DFT results

PBEsol gives InLuO7Si2 (C2) a conduction-band effective mass of 0.44 m_e.
PBEsol predicts that Ag2S3Ti (Cmc21) has a conduction-band effective mass of 0.87 m_e.
PBEsol predicts that O6Pb3W (C2/m) has a conduction-band effective mass of 0.54 m_e.
r2SCAN predicts that ordered Na0.4K0.6Br (C2/m) has a conduction-band effective mass of 0.37 m_e.
PBEsol gives ordered AgAl0.5Ga0.5S2 (I-4) a conduction-band effective mass of 0.18 m_e.
optB86b-vdW predicts that Mg2Pb2S5Sn (R3m) has a conduction-band effective mass of 0.31 m_e.
r2SCAN predicts that ordered Cd0.75Hg0.25S0.75Te0.25 (Cm) has a conduction-band effective mass of 0.10 m_e.
r2SCAN gives ordered Mg0.4Cd0.6Se0.2Te0.8 (R3m) a conduction-band effective mass of 0.14 m_e.
r2SCAN predicts that MnO3Pt (R-3) (remark: doubtful) has a conduction-band effective mass of 2.05 m_e.
r2SCAN+rVV10 predicts that O4PbSr2 (P21/m) has a conduction-band effective mass of 0.51 m_e.
r2SCAN+D3(BJ) predicts that BaCaBiTaO6 (R3) (remark: doubtful) has a conduction-band effective mass of 1.13 m_e.
PBEsol predicts that ClCsO2 (C2/c) (remark: doubtful) has a conduction-band effective mass of 2.43 m_e.